Computed values

Within rev-vdW-DF2, the step in which adsorbed CH3CH2OH and adsorbed I react to give adsorbed CH3CH2O and adsorbed HI on Mo(110) (remark: this method missed its lab check) is found to have an E_TS − E_IS, with the reactants adsorbed separately as the initial state of 1.21 eV.
Within optB88-vdW//rev-vdW-DF2, the step in which adsorbed CHCCHCCCHCHO and adsorbed O react to give adsorbed CHCCHCCCHCO and adsorbed OH on Ru(10-11) (remark: the same calculation in rev-vdW-DF2 missed its lab check; a lower path, on which other bonds change too, may exist; the barrier may be far too high, as the path may not begin at the reactant's lowest pose) is found to have an E_TS − E_IS, with the reactants adsorbed separately as the initial state of 1.83 eV.